Simulation summary

PET-MAD-S 1.6 (machine-learned potential) predicts that V7AlN2 in Fm-3m has a bulk modulus B of 208 GPa.